DFT results

PBEsol+DMFT run on Mo15Co [Pm-3m], Ta_Mo (site 4 of 4), 1 in 30 finished: largest paramagnetic-state d-shell local moment at long times = 1.041 Bohr magnetons, largest instantaneous d-shell magnetic moment = 1.763 Bohr magnetons
DFT-r2SCAN run on Ba2LuInO5 [Cm] (remark: doubtful) finished: harmonic mean of the directional hole effective masses = 3.382 m_e
DFT (LDA) run on SrCaSi4 [I-4m2], (100) face, 4.3 Å film finished: E_vac − E_F = 2.87 eV
DFT-PBEsol run on Pb3O4 [Pbam], Gd_Pb (site 1 of 2), 1 in 12 (remark: doubtful) finished: cell spin magnetic moment = 6.984 Bohr magnetons, largest local spin magnetic moment μ_spin = 6.837 Bohr magnetons
BEEF-vdW run on Ti6Bi2N, (0001) thin film, about 14 Å thick (on the ordered crystal's own axes), with Sc for the outermost Bi finished: net magnetic moment μ = 0.20 μB per atom
DFT-PBEsol run on Cu2WO4 [P-1], Be_Cu (site 1 of 5), 1 in 8 finished: cell spin magnetic moment = 1 Bohr magnetons
DFT-HSE06 run on Ag2GeTe3 [Cc] finished: computed bandgap energy = 0.42 eV; vs expt.: Ag2GeTe3 (phase not stated): band gap = 0.25 eV (existence of the compound disputed)
DFT-PBEsol run on WNbV2C3 [Cm] finished: density of states within about 0.4 eV of the Fermi energy = 0.531 states/eV per atom
DFT-PBEsol run on BaZrIr [P4/nmm], (100) surface, 11.7 Å film finished: E_surf = 1.11 J/m²
DFT-r2SCAN run on CaRhSn2 [P21/m] finished: density of states within about 0.4 eV of the Fermi energy = 0.374 states/eV per atom
AM05 run on Mg3Cd2HgS6 [P3m1], Au_Hg, 1 in 4 (remark: doubtful: the moment doesn't fit the electron count, so bands are partly filled on this k-mesh) finished: computed widest gap in the density of states around E_F = 0.765 eV, computed electronic gap between occupied and empty levels = 0.000 eV
TM run on HfPd3Ga2 [P-3m1], Cd_Pd (next to 7 Ga, 1 Hf and 6 Pd), 1 in 18 (remark: doubtful: it includes the strain energy of another functional's geometry) finished: ΔE_sub = 1.60 eV
DFT-PBEsol run on Co2NiGa3 [P4/mmm] finished: cell volume per atom = 11.6 Å³ per atom
DFT-PBEsol run on Y8Ag2Ga, (100) thin film, about 8 Å thick (on the ordered crystal's own axes), with Cu for the outermost Ag finished: computed bandgap energy = 0.00 eV
DFT-r2SCAN run on K2Mo2O7 [P-1] finished: computed widest gap in the density of states around E_F = 3.808 eV, computed electronic gap between occupied and empty levels = 3.808 eV
DFT-r2SCAN run on Zr2MoAu [P4/mmm] finished: unit cell dimension a = 3.415 Å, length of lattice vector c = 6.583 Å, density = 10.28 g/cm^3, mean nearest-neighbour (NN) spacing = 2.896 Å, shortest nearest-neighbor distance = 2.870 Å